Formula; Method; Remark; Adatom binding energy at the foot of the step, relative to the free atom (negative if bound) [eV]
a single Ni adatom at a close-packed step of Pt(100); PBEsol; the same calculation in r2SCAN+rVV10 missed its lab check on metal adatoms; -5.272
lone Mn adatom on stepped Os(0001) at the B step (triangular microfacet); r2SCAN+rVV10; this method missed its lab check on metal adatoms; -4.239
a single Al adatom at a close-packed step of Ag(100); r2SCAN+rVV10; this method missed its lab check on metal adatoms; -3.589
single Ni adatom at a close-packed step of Ir(100); r2SCAN+rVV10; "this method missed its lab check on metal adatoms; functionals disagree on its spin"; -5.246
lone Rh adatom at a square-microfaceted A step on Re(0001); PBEsol; the same calculation in r2SCAN+rVV10 missed its lab check on metal adatoms; -7.574
a single Fe adatom at an A step (with a square microfacet) of Au(111); r2SCAN+rVV10; "this method missed its lab check on metal adatoms; the adatom is metastable, as it's lower once it enters or rearranges the surface"; -3.927
lone Sn adatom on stepped Rh(111) at the B step (triangular microfacet); r2SCAN+rVV10; "this method missed its lab check on metal adatoms; the slab's magnetism may be an artefact"; -5.765
lone Hf adatom at a square-microfaceted A step on Al(111); RPBE; "the same calculation in r2SCAN+rVV10 missed its lab check on metal adatoms; the adatom is metastable, as it's lower once it enters or rearranges the surface"; -4.816
lone Sn adatom at a square-microfaceted A step on Zn(0001); r2SCAN+rVV10; this method missed its lab check on metal adatoms; -3.670
lone Ir adatom at a square-microfaceted A step on Hf(0001); RPBE; "the same calculation in r2SCAN+rVV10 missed its lab check on metal adatoms; the program warned about an electronic state; the slab's magnetism may be an artefact"; -8.437
lone Ta adatom at a square-microfaceted A step on Ni(111); r2SCAN+rVV10; "this method missed its lab check on metal adatoms; the adatom is metastable, as it's lower once it enters or rearranges the surface"; -7.733
lone Cr adatom on stepped Ru(0001) at the B step (triangular microfacet); r2SCAN+rVV10; "this method missed its lab check on metal adatoms; the program warned about an electronic state; functionals disagree on its spin; the slab's magnetism may be an artefact"; -3.637